Calculated properties

According to r²SCAN, Ti_{Hf} in polar orthorhombic hafnia (space group No. 29) (overall spin moment 1 μB when the defect charge is -1, 2 μB when it is -2) (remark: such energies were too low in their lab check) has a vertical photoionization energy (electron release from charge -2) of 1.37 eV and a vertical emission energy if radiative (hole capture at charge -2) of 3.56 eV.